DFT results

| Crystal | System | Theory | Remark | log10[r_uptake(H-terminated SiGe)/r_uptake(SiO2)] at 400 °C (lower bound) | log10[r_uptake(H-terminated SiGe)/r_uptake(SiO2)] at 500 °C (lower bound) | log10[r_uptake(H-terminated SiGe)/r_uptake(SiO2)] at 600 °C (lower bound) | log10 relative uptake rate on H-terminated SiGe vs. SiO2 at 400 °C (upper limit) | log10 relative uptake rate on H-terminated SiGe vs. SiO2 at 500 °C (upper limit) | log10 relative uptake rate on H-terminated SiGe vs. SiO2 at 600 °C (upper limit) |
|---|---|---|---|---|---|---|---|---|---|
| Si0.5Ge0.5(100)-(2×1) with two H per dimer, one on each atom, compared with amorphous SiO2 at 4.1 OH per nm² | initial uptake of SiCl4 with no inhibitor, at 10 Pa precursor | transition-state theory on optB88-vdW//r2SCAN+rVV10 (no better than guessing on published processes) | r2SCAN+rVV10 missed its lab check on sticking probabilities; first steps on ideal surfaces, not a film's selectivity; one patch of a glass that a learned potential made; the limits are for a further step that takes 1 s or no time; the reference surface relaxed to a lower form; the slab has a lower form; this approach missed its lab check on selectivity | -4.7 | -4.0 | -3.4 | -2.7 | -2.2 | -1.9 |